PET-OMAD-S (machine-learned potential) gives RbKCaH₄ (I4mm, no. 107) a volume of 20 Å3/atom.
DFT-r2SCAN predicts that BaSr₂TeS₂ (Cc, no. 9) has a volume of 33 Å3/atom.